Relaxed structures from a DFT study of interstitial N at the 1/2⟨111⟩ screw dislocation in Nb (Im-3m)

They can include metastable forms and reference structures, such as a clean host or a free molecule. Learned potentials proposed many of the starting structures, and made any amorphous part.

The defect in the perfect supercell (NNb216), relaxed in PBEsol with the first 24 atoms held:
217
Lattice="21.3781 0 -0.9448 12.0252 20.8283 0 0 0 8.5031" pbc="T T T"
Nb 12.025 11.571 0
Nb 16.034 13.886 0
Nb 20.042 16.2 0
Nb 10.689 9.257 0.945
Nb 26.723 13.886 0.945
Nb 22.714 16.2 0.945
Nb 9.353 11.571 1.89
Nb 21.378 18.514 1.89
Nb 12.025 11.571 2.834
Nb 16.034 13.886 2.834
Nb 20.042 16.2 2.834
Nb 10.689 9.257 3.779
Nb 26.723 13.886 3.779
Nb 22.714 16.2 3.779
Nb 9.353 11.571 4.724
Nb 21.378 18.514 4.724
Nb 12.025 11.571 5.669
Nb 16.034 13.886 5.669
Nb 20.042 16.2 5.669
Nb 10.689 9.257 6.614
Nb 26.723 13.886 6.614
Nb 22.714 16.2 6.614
Nb 9.353 11.571 7.558
Nb 21.378 18.514 7.558
Nb 19.888 2.046 -0.234
Nb 8.017 0.001 0.003
Nb 3.983 2.307 0.032
Nb 12.023 2.324 -0.003
Nb 8.012 4.62 0.006
Nb 16.027 4.626 -0.012
Nb 12.019 6.941 -0.002
Nb 4.025 6.954 0.036
Nb 20.041 6.968 0.034
Nb 16.026 9.248 0.006
Nb 8.022 9.253 0.007
Nb 24.063 9.284 0.041
Nb 20.03 11.578 0.016
Nb 24.048 13.89 0.009
Nb 12.031 16.189 -0.013
Nb 28.053 16.189 -0.019
Nb 16.044 18.521 -0.007
Nb 24.041 18.514 -0.006
Nb 28.031 20.801 -0.036
Nb 10.686 0.005 0.943
Nb 14.693 2.317 0.93
Nb 22.624 2.366 0.946
N 20.711 3.47 0.946
Nb 10.685 4.629 0.945
Nb 18.795 4.577 0.945
Nb 14.692 6.942 0.946
Nb 14.693 11.572 0.947
Nb 10.695 13.879 0.938
Nb 18.701 13.886 0.946
Nb 14.709 16.201 0.938
Nb 10.685 18.477 0.908
Nb 18.709 18.512 0.941
Nb 26.704 18.509 0.921
Nb 30.682 20.743 0.92
Nb 14.702 20.824 0.935
Nb 6.675 2.309 0.951
Nb 2.687 4.646 0.976
Nb 6.689 6.938 0.959
Nb 22.762 7.029 0.971
Nb 18.695 9.261 0.96
Nb 6.686 11.572 0.954
Nb 22.707 11.591 0.969
Nb 29.383 18.488 1.85
Nb 5.35 0.002 1.889
Nb 13.352 0.005 1.876
Nb 9.357 2.314 1.891
Nb 17.355 2.298 1.858
Nb 5.348 4.626 1.905
Nb 13.366 4.634 1.884
Nb 9.355 6.938 1.893
Nb 17.365 6.948 1.901
Nb 5.364 9.263 1.914
Nb 13.358 9.259 1.893
Nb 21.382 9.295 1.927
Nb 17.359 11.57 1.897
Nb 25.392 11.582 1.909
Nb 13.367 13.885 1.889
Nb 21.373 13.892 1.896
Nb 9.36 16.18 1.866
Nb 17.375 16.2 1.888
Nb 25.382 16.199 1.881
Nb 13.373 18.511 1.875
Nb 21.529 4.898 2.123
Nb 20.068 2.358 2.732
Nb 8.023 0.001 2.838
Nb 4.014 2.318 2.848
Nb 12.03 2.323 2.829
Nb 8.018 4.62 2.838
Nb 16.059 4.636 2.804
Nb 12.025 6.942 2.832
Nb 8.026 9.257 2.841
Nb 16.023 9.252 2.842
Nb 20.037 11.582 2.848
Nb 8.02 13.881 2.825
Nb 24.049 13.895 2.842
Nb 12.038 16.193 2.819
Nb 28.054 16.189 2.816
Nb 16.041 18.524 2.829
Nb 24.045 18.518 2.827
Nb 12.025 20.804 2.801
Nb 28.041 20.818 2.799
Nb 4.036 6.97 2.871
Nb 20.028 7.027 2.902
Nb 24.077 9.307 2.878
Nb 2.675 0.026 3.749
Nb 10.696 18.491 3.743
Nb 30.716 20.794 3.721
Nb 10.692 0.006 3.779
Nb 6.679 2.307 3.785
Nb 14.711 2.325 3.757
Nb 10.691 4.628 3.779
Nb 18.714 4.65 3.789
Nb 2.75 4.66 3.843
Nb 6.692 6.946 3.791
Nb 14.696 6.94 3.778
Nb 18.699 9.264 3.801
Nb 6.689 11.576 3.787
Nb 14.696 11.569 3.781
Nb 22.717 11.601 3.805
Nb 10.695 13.882 3.771
Nb 18.701 13.885 3.783
Nb 14.707 16.205 3.771
Nb 18.711 18.516 3.775
Nb 26.711 18.503 3.755
Nb 22.761 7.027 3.863
Nb 5.347 0.001 4.722
Nb 13.361 0.001 4.709
Nb 21.361 -0.001 4.669
Nb 1.35 2.331 4.733
Nb 9.355 2.316 4.725
Nb 17.383 2.297 4.671
Nb 5.353 4.631 4.745
Nb 13.366 4.635 4.719
Nb 9.354 6.938 4.726
Nb 17.37 6.94 4.748
Nb 5.367 9.276 4.75
Nb 13.355 9.258 4.728
Nb 17.363 11.567 4.737
Nb 25.395 11.588 4.749
Nb 13.366 13.888 4.722
Nb 21.374 13.893 4.733
Nb 9.354 16.183 4.699
Nb 17.372 16.203 4.721
Nb 25.38 16.196 4.713
Nb 13.37 18.529 4.7
Nb 29.384 18.489 4.687
Nb 21.39 4.656 4.816
Nb 21.382 9.295 4.773
Nb 20.029 2.286 5.577
Nb 16.038 4.627 5.649
Nb 28.051 16.183 5.644
Nb 28.031 20.805 5.624
Nb 8.022 0.001 5.672
Nb 4.003 2.317 5.689
Nb 12.03 2.321 5.661
Nb 8.012 4.622 5.677
Nb 24.037 4.646 5.723
Nb 12.02 6.943 5.667
Nb 20.059 6.945 5.725
Nb 4.035 6.967 5.715
Nb 8.024 9.257 5.677
Nb 16.024 9.251 5.675
Nb 24.061 9.283 5.707
Nb 20.037 11.575 5.685
Nb 8.019 13.877 5.658
Nb 24.049 13.894 5.68
Nb 12.031 16.197 5.653
Nb 16.042 18.521 5.663
Nb 24.043 18.514 5.661
Nb 30.683 20.745 6.53
Nb 2.672 0.004 6.591
Nb 10.688 0.005 6.612
Nb 6.676 2.308 6.62
Nb 14.688 2.313 6.593
Nb 10.687 4.627 6.613
Nb 18.691 4.612 6.605
Nb 6.681 6.942 6.629
Nb 14.694 6.942 6.616
Nb 18.697 9.242 6.638
Nb 6.688 11.575 6.625
Nb 14.695 11.569 6.617
Nb 22.714 11.589 6.639
Nb 10.694 13.879 6.605
Nb 18.702 13.884 6.615
Nb 14.704 16.205 6.601
Nb 10.685 18.476 6.565
Nb 18.712 18.514 6.61
Nb 26.7 18.495 6.589
Nb 22.729 6.978 6.673
Nb 1.329 2.293 7.549
Nb 17.291 2.284 7.496
Nb 9.351 16.171 7.533
Nb 13.369 18.508 7.537
Nb 29.369 18.464 7.515
Nb 25.375 20.825 7.547
Nb 5.345 0.004 7.56
Nb 9.351 2.315 7.559
Nb 5.33 4.618 7.582
Nb 13.362 4.637 7.553
Nb 9.349 6.937 7.559
Nb 17.367 6.918 7.59
Nb 5.357 9.268 7.583
Nb 13.356 9.255 7.563
Nb 21.371 9.281 7.595
Nb 17.361 11.567 7.567
Nb 25.392 11.583 7.577
Nb 13.366 13.886 7.554
Nb 21.372 13.889 7.567
Nb 17.372 16.203 7.556
Nb 25.378 16.196 7.551
Nb 21.35 4.585 7.661
Nb 12.039 20.744 8.436
Nb 8.019 13.876 8.496
